## rhombohedral scandium fluoride (space group No. 167)
optB88-vdW//rev-vdW-DF2 results
remark: not checked against measurements; has imaginary modes
formation enthalpy: -4.2 eV per atom
experiment: ScF3 (Pm-3m): formation enthalpy -1629.2 kJ/mol (298 K)

## nickel disilicide (space group No. 225)
optB88-vdW//rev-vdW-DF2 results
formation enthalpy: -0.2 eV per atom
experiment: formation enthalpy -0.299 eV/atom (298 K)

## Mn5Si3-type Zr5Si3 (space group P63/mcm)
r2SCAN+rVV10//rev-vdW-DF2 results
formation enthalpy: -0.9 eV per atom
experiment: formation enthalpy -138 kcal/mol (298 K)

## WAl$_{4}$ (space group No. 8)
optB88-vdW//rev-vdW-DF2 results
formation enthalpy: -0.2 eV per atom

## Ti5Si3 (space group P63/mcm)
RPBE on r2SCAN geometries results
formation enthalpy: -0.8 eV per atom
experiment: formation enthalpy -139 kcal/mol (298 K)

## anti-CdI2-type dititanium oxide
RPBE//rev-vdW-DF2 results
remark: not checked against measurements
formation enthalpy: -1.7 eV per atom

## Pd$_{6}$P (space group No. 14)
r2SCAN+rVV10//rev-vdW-DF2 results
remark: not checked against measurements; counts from a falsely ferromagnetic state of an element
formation enthalpy (from solid Pd and black phosphorus): -0.3 eV per atom

## Ta$_{3}$B$_{4}$ (space group No. 71)
RPBE//rev-vdW-DF2 results
remark: not checked against measurements
formation enthalpy: -0.8 eV per atom

## pyrite-type nickel diphosphide
RPBE//rev-vdW-DF2 results
remark: not checked against measurements
formation enthalpy (from solid Ni and black phosphorus): -0.4 eV per atom

## zirconium nitride (space group No. 225)
PBEsol on rescaled r2SCAN geometries results
formation enthalpy: -1.9 eV per atom
experiment: formation enthalpy -87 kcal/mol (298 K)

## Hf$_{7}$P$_{4}$ (space group No. 12)
r2SCAN+rVV10//rev-vdW-DF2 results
remark: not checked against measurements
formation enthalpy (from solid Hf and black phosphorus): -1.2 eV per atom

## purple plague (space group No. 225)
PBEsol on rescaled r2SCAN geometries results
formation enthalpy: -0.5 eV per atom
experiment: formation enthalpy -30.2 kcal/mol (298 K)

## V4O7 (space group P-1)
RPBE//rev-vdW-DF2 results
remark: not checked against measurements; open d shells are described poorly without a U
formation enthalpy: -2.2 eV per atom
experiment: formation enthalpy -635 kcal/mol (298 K)

## niobium dioxide (space group No. 88)
r2SCAN+rVV10//rev-vdW-DF2 results
remark: not checked against measurements
formation enthalpy: -2.8 eV per atom
experiment: NbO2 (α, I41/a): formation enthalpy -795.3 kJ/mol, or -2.748 eV/atom (298 K)

## eta2-CuAl (space group No. 12)
r2SCAN+rVV10//rev-vdW-DF2 results
formation enthalpy: -0.2 eV per atom
experiment: formation enthalpy -0.212 eV/atom (298 K)

## RuP$_{3}$ (space group No. 2)
rev-vdW-DF2 results
remark: not checked against measurements
formation enthalpy (from solid Ru and black phosphorus): -0.5 eV per atom